First-principles data

LaBiFe2O6 (R32) by WC (remark: doubtful: it includes the strain energy of another functional's geometry) -> alloy formation enthalpy from the R3̄c parent compounds LaFeO₃ and BiFeO₃ -1.359 meV atom⁻¹